DFT results

HSE06 predicts that the (112̄0) facet of rhombohedral Sc₂GeTe (R3m, rhombohedral) (4.0 Å film) has an ionization potential of 4.21 eV.

r²SCAN+D4 gives a two-dimensional structure of monoclinic Sb₂SSeTe (Cm, monoclinic) (2 layers) (remark: doubtful) an ionization potential of 5.51 eV.